Calculated properties

formula, system, method, remark, result
Mg-substituted m-phase HfO2 (P21/c) with a Mg cation fraction of 3.12% and a compensating O-vacancy fraction of 1.56%, "on a (001) polar-phase template at -2% epitaxial strain, in its own energetically favored orientation, one Hf31MgO63 quasirandom configuration", r2SCAN+rVV10, -, "Z*(Mg), mean 2.26 e; Z*(Hf), mean 5.11 e; Z*(O), mean -2.55 e"
"HfO2 in the tetragonal P42/nmc structure with Mg replacing 6.25% of the cations, charge-balanced by vacancies on 3.12% of the O sites", "on a (001) polar-phase template at +2% epitaxial strain, in its own energetically favored orientation, one Hf30Mg2O62 quasirandom configuration", r2SCAN+rVV10, "the tetragonal cell is distorted, and is tetragonal only on average", "Z*(Mg), mean 2.26 e; Z*(Hf), mean 5.12 e; Z*(O), mean -2.55 e"
"monoclinic ZrO2, space group P21/c, with Mg on 3.12% and Mo on 3.12% of cation sites", "fully relaxed Zr30MgMoO64 supercell, one special quasi-random structure", r2SCAN+rVV10, -, "Z*(Mg), mean 2.41 e; Z*(Zr), mean 5.32 e; Z*(Mo), mean 6.43 e; Z*(O), mean -2.63 e"
"ZrO2 in the tetragonal P42/nmc structure with Mg replacing 6.25% of the cations, charge-balanced by vacancies on 3.12% of the O sites", "on a (111) polar-phase template at 0% epitaxial strain, in its own energetically favored orientation, one Zr30Mg2O62 quasirandom configuration", r2SCAN+rVV10, -, "Z*(Mg), mean 2.27 e; Z*(Zr), mean 5.34 e; Z*(O), mean -2.66 e"
Hf0.5Zr0.5O2 (polar orthorhombic Pca2₁) doped with Mg on 3.12% of the cation sublattice and charge-balanced by vacancies on 1.56% of O sites, "(001) thin film under +2% biaxial strain, one quasirandom Zr16Hf15MgO63 supercell", r2SCAN+rVV10, -, "Z*(Mg), mean 2.24 e; Z*(Hf), mean 5.21 e; Z*(Zr), mean 5.29 e; Z*(O), mean -2.62 e"
Mg-substituted m-phase ZrO2 (P21/c) with a Mg cation fraction of 3.12% and a compensating O-vacancy fraction of 1.56%, "on a (001) polar-phase template at +3% epitaxial strain, in its own energetically favored orientation, one Zr31MgO63 quasirandom configuration", r2SCAN+rVV10, -, "Z*(Mg), mean 2.28 e; Z*(Zr), mean 5.25 e; Z*(O), mean -2.62 e"